| Compound | Space group | System | Method | Remark | Result |
|---|---|---|---|---|---|
| gas-phase dissociative ionization e⁻ + AlCl2(NHtBu) → AlCl2⁺ + NHtBu + 2 e⁻ | - | - | ωB97M-V//ωB97X-D3(BJ) | not checked against measurements | reaction threshold energy from thermochemistry at 0 K 12.10 eV |
| Ti(N(CH3)2)4 adsorbate on the Al-terminated Al3Ti(110) slab | - | - | rev-vdW-DF2 | - | ΔE_ZPE upon adsorption 0.14 eV; Bader net charge Q_ads -0.86 e; work function change upon adsorption at one adsorbate per 1.87 nm² -0.72 eV; highest-frequency harmonic mode of the adsorbate 3020 cm-1 |
| amorphous Ga-Zn oxide (Ga:Zn = 1:2) | - | Zn atom (bonded to 4 O; 3.37 Å from the defect) at interstitial H (charge +1; as a hydroxyl; nearest metals Zn at 2.5 Å, Zn at 2.5 Å, Zn at 2.5 Å, Zn at 2.9 Å and Ga at 2.9 Å) | HSE06 on r²SCAN geometries | such values missed their lab check; a learned potential made the glass | ⁶⁷Zn quadrupolar coupling constant C_Q -12.7 MHz |
| reaction of WCl5 with Si2H6 to form W(SiH3)Cl4 and SiH3Cl in the gas phase | - | - | ωB97X-D3(BJ) | - | W-Si distance (new bond, first product) 2.54 Å; W–Si Mayer bond order in the first product (new bond) 0.95; net atomic charge of W in the first product by Hirshfeld partitioning 0.41 e; new Si–Cl bond length in the second product 2.05 Å; Mayer bond order between the newly bonded Si and Cl atoms in the second product 1.13; q(Si) (Hirshfeld, second product) 0.34 e |
| Co-substituted m-phase Hf0.5Zr0.5O2 (P21/c) with a Co cation fraction of 3.12% and a compensating O-vacancy fraction of 1.56% | - | stress-free, one quasi-random Zr16Hf15CoO63 cell | HSE06 | not checked against measurements | orientationally averaged ε∞ 4.36 |
| single H atom trapped in an O vacancy in amorphous InGaZnO4, cooled at 270 K/ps | - | mean over sites | HISS + transition-state theory with r²SCAN prefactors | a learned potential made the glass; not checked against measurements; in r2SCAN it would probably ionise first at some sites | common logarithm of the jump frequency in s⁻¹ for the lowest-barrier H migration step among metal cations, charge state +1, at 100 °C -8.0; common logarithm of the jump frequency in s⁻¹ for the lowest-barrier H migration step among metal cations, charge state +1, at 250 °C -1.8; common logarithm of the jump frequency in s⁻¹ for the lowest-barrier H migration step among metal cations, charge state +1, at 400 °C 1.6 |
| cubic gallium arsenide | - | V_As center, net spin 0 μB at charge +3 and 1 μB at charge +2 | r²SCAN | one charge is never the lowest (negative U); other motions may carry the capture; one charge would lose its carrier to a band; such barriers missed their lab check, and real ones can be far lower | Marcus barrier for electron capture in charge state +3 0.28 eV |
| Rh(CH3C(CH2)CH3)Cl2(ads) on RhAl(110) (Al/Rh termination) | - | - | rev-vdW-DF2 | some starts fell apart, so it may be short-lived | smallest bond length between Rh of the adsorbate and Al of the surface 2.47 Å; shortest adsorbate-surface Rh-Rh bond length 2.95 Å; smallest bond length between Cl of the adsorbate and Al of the surface 2.50 Å; smallest bond length between Cl of the adsorbate and Rh of the surface 2.54 Å; longest Rh-C bond length in the adsorbate 2.50 Å; max. C-C bond length (adsorbate) 1.50 Å |
| YAl2Ge2 | P-3m1, #164 | r2SCAN structure | PBEsol + Boltzmann transport with a constant relaxation time | the same calculation in r2SCAN missed its lab check on Hall coefficients for a constant mean free path; so anisotropic that a polycrystal's value can lie far from the mean | ordinary low-field Hall coefficient RH for B ∥ a at 295 K (negative for electrons) -3.62 ×10⁻¹⁰ m³/C; 295 K low-field ordinary Hall coefficient (B along c, electrons negative, holes positive) -1.46 ×10⁻¹⁰ m³/C; low-field ordinary Hall constant at 295 K, averaged over field directions (positive if hole-like) -2.90 ×10⁻¹⁰ m³/C |
| wurtzite GaN | P63mc | Pd on Ga's site, net spin 2 μB at charge -1 and 1 μB at charge -2 | HSE06 | - | ΔQ (-1/-2) 1.53 amu^½ Å; ΔR_max between charge states -1 and -2 0.14 Å |
| amorphous SiO2 surface with 1.4 free OH/nm² | - | etch step (*O)3SiF + HF(g) + H2O(g) → (*O)2SiF2 + *OH + H2O(g) (HF breaking the Si-O back bond, with H2O as the proton's relay), at the Si that starts bonded to F at 1.58, O at 1.62, O at 1.64 and O at 1.66 Å, whose 1.66 Å bond breaks, 1.45 nm² cell | r²SCAN+rVV10 | one patch of a glass that a learned potential made; one site of one small amorphous model; other bonds change too; the surface is metastable, as it has a lower form | zero-point correction ΔE_ZPE to the energy of reaction from isolated reactants to isolated products 0.12 eV |
| Mg2Cu | Fddd | r2SCAN structure, axes a < b < c | r²SCAN + Boltzmann transport with a constant mean free path | this method missed its lab check; the bands' parts of the mean Hall coefficient nearly cancel, so unequal scattering could change even its sign | ordinary low-field Hall coefficient RH for B ∥ a at 295 K (negative for electrons) 1.48 ×10⁻¹⁰ m³/C; normal Hall coefficient at 295 K (low field along b, negative for n-type conduction) 1.32 ×10⁻¹⁰ m³/C; 295 K low-field ordinary Hall coefficient (B along c, electrons negative, holes positive) -3.72 ×10⁻¹⁰ m³/C; low-field ordinary Hall constant at 295 K, averaged over field directions (positive if hole-like) -0.303 ×10⁻¹⁰ m³/C |
| aminated monoclinic HfO2(001) with bridging NH2 at 3.8 per nm² and bridging OH at 3.8 per nm² | - | etch step *Hf + *NH2 + HBr(g) → *Hf-Br + NH3(g) (HBr turning NH2 into NH3), 1.06 nm² cell | r²SCAN+rVV10 | the surface is metastable, as it has a lower form | bond length of the newly formed Hf–Br bond in the product state 2.72 Å |
| In-Ga-Zn oxide (amorphous, 2:1:1 metal atomic ratio) | - | 99 O atoms, defect-free, quenched sample 5 | r²SCAN | not checked against measurements; a learned potential made the glass | average initial-state chemical shift in O 1s binding energy for the 5 atoms coordinated to 3 In and 1 Zn, with respect to the mean over all oxygen atoms 0.27 eV; average initial-state chemical shift in O 1s binding energy for the 6 sites that are 4-fold coordinated by indium, referenced to the mean over all oxygen sites 0.15 eV; average initial-state chemical shift in O 1s binding energy for the 11 atoms coordinated to 1 In and 2 Ga, with respect to the mean over all oxygen atoms 0.30 eV; mean initial-state ΔEB(O 1s) of the 15 atoms bonded to 1 In, 1 Ga and 1 Zn (vs. mean of all O) -0.14 eV; mean initial-state ΔEB(O 1s) of the 6 atoms bonded to 1 In, 1 Ga and 2 Zn (vs. mean of all O) 0.09 eV |
| the gas-phase dissociative electron attachment e⁻ + ZrF3(NMe2) → ZrF3⁻ + NMe2 | - | - | ωB97M-V//ωB97X-D3(BJ) | not checked against measurements | reaction threshold energy from thermochemistry at 0 K 2.83 eV |
| N at the Σ11 (113)[1-10] symmetric tilt grain boundary in fcc Cu | - | 1.18 solute atoms per nm² | RPBE | the same calculation in r2SCAN missed its lab check | minimum segregation energy over all sites, relative to the most stable bulk Cu site (negative if bound) -0.44 eV |